Simulation summary

Formula, Symmetry, System, Functional, Remark, Volume [Å³ per atom]
Zr2Hf2S7Se, "Cm, monoclinic", -, MACE-MPA-0 (machine-learned potential), -, 24.2
SbP3, R3, -, r²SCAN, -, 23.0
W2MoSi2, P4/mbm, -, PET-OMat-S (machine-learned potential), -, 14.6
FeCo5Ge2, "I4/mmm, tetragonal", -, r²SCAN, doubtful, 11.8
TiSn3S7Se, R3m, -, r²SCAN, -, 23.3
ordered Ga0.625Al0.375As, "Amm2, orthorhombic", -, r²SCAN, -, 22.8
MgScTi4Ni6, I4/mmm, -2.4% uniaxial strain along [110], MACE-MPA-0 (machine-learned potential), -, 14.2
RbCoS2, R-3m, -, GGA-PBEsol, -, 18.6